When monoclinic MgAgInSe3 (No. 8) is calculated with PET-OMat-S+D3(BJ) (machine-learned potential), the GH is 11.42 GPa, the Hill-averaged Young's modulus is 31.83 GPa, the Voigt-Reuss-Hill Poisson ratio ν_VRH is 0.393, the longitudinal sound speed in the polycrystalline material is 3.622 km/s, the speed of sound (shear waves, polycrystal) is 1.521 km/s and the Debye temperature from elastic constants is 170.5 K. When the trigonal IrCo4Pt(10-10) surface (No. 164) (4.5 Å thick) is calculated with DFT-HSE06, the work function φ is 4.60 eV. When Ge substituting for N in Na5MoNO4 (Cmcm) (1 in 4) is calculated with r2SCAN+D3(BJ)-ATM, the substitutional energy is 3.30 eV. When Zn substituting for Mn in Ca2MnSbO6 (P21/m) (1 in 4) is calculated with DFT-r2SCAN (remark: not the ground state), the lattice parameter a is 5.424 Å, the b-axis lattice constant is 7.709 Å, the c is 5.555 Å, the average distance from the dopant site to its 4 nearest neighbors is 2.082 Å and the per-atom volume change ΔV/V0 is -1.105 %.